At the r2SCAN+D4 level, a neutral missing fluorine atom (site 1 of 3) in AgMg$_2$F$_5$ in Cmcm (48-atom supercell, referenced to the pure elements) (remark: doubtful: it includes the strain energy of another functional's geometry) shows a formation enthalpy of 5.78 eV.